CuBiCl4 (Cmmm) by GGA-PBE (remark: doubtful) -> hole mass (harmonic mean over directions) 1.802 m_e
NaLiClBr (R3m), -2.25% uniaxial strain along [0001] by PBE+D3(BJ) (remark: doubtful) -> hole mass (harmonic mean over directions) 1.071 m_e
Na2CuInP2 (P-4m2) by MS2 -> hole mass (harmonic mean over directions) 0.231 m_e
HfTi2Ni3Sn3 (Imm2), +1.6% uniaxial strain along [001], other dimensions held by GGA-PBE -> hole mass (harmonic mean over directions) 0.814 m_e, energy relative to the unstrained cell 2.919 meV/atom, uniaxial stress, positive in tension 3.376 GPa